{"compound": "NbTi3O8", "space_group": "C2/m", "system": "+2.4% uniaxial strain along [100]", "method": "GGA-PBE", "longest distance from Nb to its first shell of neighbours [Å]": 2.032, "mean transverse strain [%]": -0.884}
{"compound": "tetragonal O5Ta2", "space_group": "I4/mmm", "method": "BLYP", "energy relative to the Cm structure [meV/atom]": 10.72}
{"compound": "orthorhombic BaN8Si6", "space_group": "Imm2", "system": "ε_biax = +1% in the (100) plane", "method": "GLLB-SC", "hole mass (harmonic mean over directions) [m_e]": 2.074}
{"compound": "MgO", "space_group": "Fm-3m", "method": "HSE06@PBE", "calculated band gap [eV]": 6.63, "measured": "band gap = 7.67 eV (ground-state structure, not zinc-blende)"}